Computed values

a Si vacancy near the interface of SiO2 on Si0.75Ge0.25(110) strained to Si, 4.5 Å into the Si0.75Ge0.25 from interface 2, at a site bonded to 1 Ge + 3 Si by TASK (remark: one site in one model; shallow levels aren't counted; a nearby site is lower; a lower state of another sort isn't counted; a broken-symmetry spin state) => stable charge with the Fermi level at the VBM of Si0.75Ge0.25 0.00 e, stable charge with the Fermi level at the CBM of Si0.75Ge0.25 -2 e